Calculated properties

With DFT-r2SCAN, we obtain for the (11-20) surface of LaRhP (P63/mmc) (4.1 Å film) an E_vac − E_F of 3.45 eV.
With optPBE-vdW, we obtain for m-O2Zr(110) (10.9 Å film) an ionisation energy of 6.13 eV.